DFT results

crystal & case & functional & remark & quadrupole coupling C_Q of ⁶⁷Zn [MHz] \\
\hline
amorphous InZnO_x (In/Zn = 1/3) & Zn atom (bonded to 3 O; to 4 O without the defect; 2.29 Å from the defect) at an O vacancy (charge 0; the missing O was bonded to 4 Zn; nearest metals Zn at 1.5 Å, Zn at 1.9 Å, Zn at 2.2 Å, Zn at 2.3 Å and Zn at 3.3 Å) & HSE06 on r2SCAN geometries & such values missed their lab check; a learned potential made the glass; includes a lasting rearrangement of the glass & 46.2 \\
amorphous InZnO_x (In/Zn = 1/1) & Zn atom (bonded to 4 O and 1 H; to 4 O without the defect; 1.93 Å from the defect) at an O vacancy holding one H (charge +1; as H on metal; the missing O was bonded to 1 In and 3 Zn; nearest metals Zn at 1.9 Å, In at 1.9 Å, Zn at 2.1 Å, Zn at 2.6 Å and Zn at 3.3 Å) & HSE06 on r2SCAN geometries & such values missed their lab check; a learned potential made the glass & 18.9 \\